r2SCAN+rVV10 gives perovskite BaTiO3 with 6 Pb for Ba in 8 formula units (one quasi-random cell, stress-free) (remark: not checked against measurements) a total energy minus the combined energy of 0.25 BaTiO₃ and 0.75 PbTiO₃, each in the perovskite structure of 14.1 meV per formula unit.